Simulation summary

OH-terminated amorphous SiO2 (4.1 OH nm⁻²), reaction O-[C3H9Si]* + MoCp2H2 → O-MoH(C5H5)2* + [C3H9Si]H (MoCp2H2 = bis(cyclopentadienyl)dihydridomolybdenum) at a full inhibitor layer of (dimethylamino)trimethylsilane (bound by SiMe3(NMe2) + H* → SiC3H9* + C2H7N; 2.8 per nm²), in-plane cell area 1.45 nm², pressure of the gas 10 Pa
functional: transition-state theory on rev-vdW-DF2//r2SCAN+rVV10
remark: not checked against measurements; a spectator ligand has slipped on or left its metal; one patch of a glass that a learned potential made; the slab has a lower form; with estimated vibrations
log10 of the net rate per site in s⁻¹, ignoring competing reactions (150 °C): -37.4
log10 of the net rate per site in s⁻¹, ignoring competing reactions (250 °C): -30.3
log10 of the net rate per site in s⁻¹, ignoring competing reactions (350 °C): -25.5

amorphous Si3N4 with 4.3 NH2 and 4.3 NH per nm², reaction N-H* + HfCp2Cl2 → N-Hf(C5H5)2Cl* + HCl (HfCp2Cl2 = dichlorobis(cyclopentadienyl)hafnium) at a full inhibitor layer of acetylacetone (enol) (bound by Hacac + NH2* → C5H7O2* + NH3; 3.4 per nm²), less one molecule per cell,, 1.16 nm² cell, gas at 10 Pa
functional: transition-state theory on optB88-vdW//r2SCAN+rVV10
remark: not checked against measurements; from a constrained structure, not a true saddle; its edge-sharing tetrahedra may be unusually reactive; one patch of a glass that a learned potential made; the products lie above the transition state; the slab has a lower form; with estimated vibrations
log10 of the net rate per site in s⁻¹, ignoring competing reactions (150 °C): -21.4
log10 of the net rate per site in s⁻¹, ignoring competing reactions (250 °C): -17.4
log10 of the net rate per site in s⁻¹, ignoring competing reactions (350 °C): -14.9

clean Ru(0001) surface, reaction [C4H7O]* + Ru(chd)(CO)3 → [C4H7O]Ru(chd)(CO)2* + CO (Ru(chd)(CO)3 = tricarbonyl(1,3-cyclohexadiene)ruthenium) at a full inhibitor layer of butanal (bound by butanal → C4H7O* + ½ H2; 3.8 per nm²), in-plane cell area 1.57 nm², pressure of the gas 10 Pa
functional: transition-state theory on optB88-vdW//r2SCAN+rVV10
remark: not checked against measurements; an unconfirmed saddle; with estimated vibrations
log10 of the net rate per site in s⁻¹, ignoring competing reactions (150 °C): -23.5
log10 of the net rate per site in s⁻¹, ignoring competing reactions (250 °C): -19.8
log10 of the net rate per site in s⁻¹, ignoring competing reactions (350 °C): -17.2

bare W(110), reaction HfI4 → HfI3* + I* at a full inhibitor layer of bis(dimethylamino)dimethylsilane (bound by SiMe2(NMe2)2 → SiC4H12N* + C2H6N*; 1.3 per nm²), 1.48 nm² cell, gas at 10 Pa
functional: transition-state theory on optB88-vdW//r2SCAN+rVV10
remark: not checked against measurements; from a constrained structure, not a true saddle; the inhibitors move aside, over an unknown barrier; the rate leaves out the wait in a deeper state, so may be far too fast; the top may be a constrained point on the way into the layer; with estimated vibrations
log10 of the net rate per site in s⁻¹, ignoring competing reactions (150 °C): -11.8
log10 of the net rate per site in s⁻¹, ignoring competing reactions (250 °C): -9.7
log10 of the net rate per site in s⁻¹, ignoring competing reactions (350 °C): -9.3